First-principles data

NaLiRhF$_{5}$ (sodium lithium rhodium fluoride) in No. 15 by r²SCAN shifted to the HSE06 gap → refractive index at 589 nm (along b) 1.56, refractive index at 589 nm (nearly perpendicular to the bc plane) 1.57, refractive index at 589 nm (at 4° from c) 1.66
intermetallic TaFe$_{2}$Ru in No. 216, recoil-free γ-ray resonance absorption by ruthenium-99 by r2SCAN meta-GGA → isomer shift against Ru metal (Ru) 0.03 mm/s, quadrupole coupling (Ru) 0.00 mm/s